Compound, Space group, System, Theory, QS(Ir) [mm/s], Ir-site Vzz [×10²¹ V/m²], Ir-site field-gradient asymmetry parameter
Ni5Ir, No. 12, 193Ir Mössbauer spectrum, r2SCAN meta-GGA, -0.37, -2.39, 0.10